With PBEsol, we obtain for Cr₂ZrTi₂CN₄ (#44) an electronic density of states near the Fermi level (within about 0.2 eV) of 0.521 states/eV per atom, a spin polarization around the Fermi energy of 28.95 % and a maximum site-projected spin moment of 2.196 Bohr magnetons.
Calculations on Ta₄RhAl (#97) with r2SCAN yield an electronic density of states near the Fermi level (within about 0.2 eV) of 0.924 states/eV per atom, a Hill-averaged shear modulus G_H of 42.30 GPa, a Hill Young's modulus E_H of 118.9 GPa, a second-order elastic constant C11 of 265.8 GPa, a second-order elastic constant C12 of 193.6 GPa and a second-order elastic constant C13 of 170.2 GPa.
With PBEsol, we obtain for CsCdSbP₂ (#12) an electronic density of states near the Fermi level (within about 0.2 eV) of 0.104 states/eV per atom.
With HSE06, we obtain for NiAs-type molybdenum mononitride (#194) (+5.4% shear, axes [112̄0] and [11̄00]) an electronic density of states near the Fermi level (within about 0.2 eV) of 0.372 states/eV per atom and an avg. Fermi velocity v_F of 8.753 10⁵ m/s.
Calculations on SrPtGa2Pb (I4mm) (at 10 GPa) with MS0 yield an electronic density of states near the Fermi level (within about 0.2 eV) of 0.344 states/eV per atom.
Calculations on Zr₄AgIn₃ (#123) with PBEsol yield an electronic density of states near the Fermi level (within about 0.2 eV) of 0.653 states/eV per atom, a Hill-averaged shear modulus G_H of 51.24 GPa, a Hill Young's modulus E_H of 132.7 GPa, a second-order elastic constant C11 of 161.7 GPa, a second-order elastic constant C12 of 68.11 GPa and a second-order elastic constant C13 of 89.83 GPa.
Calculations on TaNb₂W₄Cr (#166) with BLYP yield an electronic density of states near the Fermi level (within about 0.2 eV) of 0.562 states/eV per atom.
Calculations on CuSbSe (Pmn21) with r2SCAN yield an electronic density of states near the Fermi level (within about 0.2 eV) of 0.330 states/eV per atom.
With PBEsol, we obtain for Ge₆SiC (#156) (-3.6% (0001) biaxial strain, out-of-plane dimension fixed) an electronic density of states near the Fermi level (within about 0.2 eV) of 0.096 states/eV per atom, a strain energy per atom of 34.73 meV per atom and a mean in-plane normal stress in the tension-positive convention of -8.383 GPa.
With PBEsol, we obtain for NpPd₂Si₂ (#139) (remark: not the ground state) an electronic density of states near the Fermi level (within about 0.2 eV) of 1.830 states/eV per atom, a spin polarization around the Fermi energy of 61.77 %, a Hill-averaged shear modulus G_H of 53.40 GPa, a Hill Young's modulus E_H of 143.2 GPa, a second-order elastic constant C11 of 193.1 GPa and a second-order elastic constant C12 of 105.7 GPa.
With LDA, we obtain for Sc6BC (P2/m) an electronic density of states near the Fermi level (within about 0.2 eV) of 1.251 states/eV per atom.
With LDA, we obtain for Ti₂Se₃ (#166) (uniaxial strain ε = -1% along [112̄0]) an electronic density of states near the Fermi level (within about 0.2 eV) of 0.952 states/eV per atom.
Calculations on ZrNbGe₂ (#187) (under 5 GPa pressure) with WC yield an electronic density of states near the Fermi level (within about 0.2 eV) of 0.531 states/eV per atom and an avg. Fermi velocity v_F of 5.102 10⁵ m/s.
Calculations on Hf₂TiSe₆ (#12) (uniaxial strain ε = +0.5% along [010]) with LDA yield an electronic density of states near the Fermi level (within about 0.2 eV) of 0.115 states/eV per atom.
With MS2, we obtain for In₃AlN₃As (#156) (lattice fixed to that of In₃AlN₃P) an electronic density of states near the Fermi level (within about 0.2 eV) of 0.132 states/eV per atom.
Calculations on CuO (copper(II) oxide) (#131) with PBEsol yield an electronic density of states near the Fermi level (within about 0.2 eV) of 0.545 states/eV per atom and an avg. Fermi velocity v_F of 3.060 10⁵ m/s.
Calculations on Nb₃W₅ (#229) with PBEsol yield an electronic density of states near the Fermi level (within about 0.2 eV) of 0.465 states/eV per atom.
Calculations on MoCo2Ti (I4/mmm) (at 10 GPa) with revTPSS yield an electronic density of states near the Fermi level (within about 0.2 eV) of 1.062 states/eV per atom and an avg. Fermi velocity v_F of 3.487 10⁵ m/s.
With r2SCAN, we obtain for Nb₆GaAl (#187) an electronic density of states near the Fermi level (within about 0.2 eV) of 1.271 states/eV per atom.
Calculations on HgSe₂ (#225) (lattice fixed to that of ZnSe₂) with vdW-DF3-opt1 yield an electronic density of states near the Fermi level (within about 0.2 eV) of 0.686 states/eV per atom and an avg. Fermi velocity v_F of 7.072 10⁵ m/s.
Calculations on W₂Mo₂CrN₅ (#156) (uniaxial strain ε = -1.5% along [0001]) with PBEsol yield an electronic density of states near the Fermi level (within about 0.2 eV) of 0.607 states/eV per atom, a strain energy per atom of 4.628 meV per atom and a σ (uniaxial, tension positive) of -10.12 GPa.
With r2SCAN, we obtain for NiAs-type chromium monotelluride an electronic density of states near the Fermi level (within about 0.2 eV) of 0.366 states/eV per atom, an avg. Fermi velocity v_F of 4.170 10⁵ m/s, a spin polarization around the Fermi energy of 99.79 % and a maximum site-projected spin moment of 3.597 Bohr magnetons. In the lab, it shows an ordered moment of 2.45 μB (NiAs type, for Cr).
With HSE06, we obtain for Au₂Ag₆As (#71) (lattice fixed to that of Au₂Ag₆Sb) (remark: doubtful) an electronic density of states near the Fermi level (within about 0.2 eV) of 0.286 states/eV per atom.
Calculations on U2Ta (P6/mmm) with PBEsol+SOC yield an electronic density of states near the Fermi level (within about 0.2 eV) of 1.509 states/eV per atom.